DFT results

Compound & Case & Functional & Remark & ν$_{harm}$ [cm-1] \\
\hline
corundum (Al$_2$O$_3$) & $\mathrm{C_{O}}$–$\mathrm{Ge_{Al}}$ center, charge -1, C1 symmetry, local vibrational mode: the 2nd highest of 2 & PBEsol at r2SCAN's lattice & its lab check passed, but had no case like this & 935 \\